Simulation summary

Crystal	Case	Theory	Remark	Result
bare Ge(111), with adatoms and rest atoms (2×2)	surface Ge atom (bonded to 4 Ge; 2.0 Å below the surface's top heavy atom; one of 9 alike)	r²SCAN ΔSCF on r²SCAN+rVV10 geometries	the real surface's full reconstruction is left out; a 3p hole stands in for the 3d one	Ge 3d5/2 photoelectron peak position on a vacuum-referenced binding-energy scale calibrated with one experimental line 33.63 eV; Ge 3d5/2 binding energy shift relative to the substrate peak -0.20 eV; Ge 3d5/2 core-level shift excluding final-state screening, relative to the same line of the substrate -0.19 eV; Ge 3d5/2 XPS shift due to final-state effects, measured from the substrate's own peak -0.01 eV
clean Ru(0001)	Ge atom (in GeH; bonded to H, and to 3 Ru of the surface) of reacted GeH4 (split into GeH (on Ru) and 3 × H (on Ru)), θ = 0.99 nm⁻²	PBEsol ΔSCF on r²SCAN+rVV10 geometries	its lab check passed, but had no case like this; a 3p hole stands in for the 3d one; other products may be lower	Ge 3d5/2 binding energy (referenced to the Fermi level, calibrated to one measured line) 28.80 eV
Si0.5Ge0.5(100), with OH on each dimer's Si and H on its Ge, on alternate sides of the row	surface Ge atom (bonded to H, 2 Ge and Si; 1.5 Å below the surface's top heavy atom)	PBEsol ΔSCF on r²SCAN+rVV10 geometries	one random arrangement of the alloy; a 3p hole stands in for the 3d one	Ge 3d5/2 photoelectron peak position on a vacuum-referenced binding-energy scale calibrated with one experimental line 33.52 eV; Ge 3d5/2 binding energy shift relative to the substrate peak 0.15 eV